Si(100) 2×1 with both atoms of every dimer bearing one H, etch step (*Si)2(*SiH)SiF + HF(g) + NH3(g) → (*Si)(*SiH)SiF2 + *SiH + NH3(g) (HF breaking the Si-Si back bond, with NH3 as the proton's relay), 1.18 nm^2 surface supercell; r²SCAN+rVV10; equilibrium length of the newly formed Si-F bond in the optimized product structure 1.60 Å; equilibrium length of the newly formed Si-H bond in the optimized product structure 1.49 Å
α-cristobalite SiO2(101) surface with 4.9 single silanols/nm², etch step (*NH)(*O)2SiF + HF(g) + H2O(g) → (*NH)(*O)SiF2 + *OH + H2O(g) (HF breaking the Si-O back bond, with H2O as the proton's relay; NH in place of one of the site's O neighbours), supercell cross-section 1.63 nm²; r²SCAN+rVV10; Si–F distance of the newly created bond at the product geometry 1.58 Å; O–H distance of the newly created bond at the product geometry 0.96 Å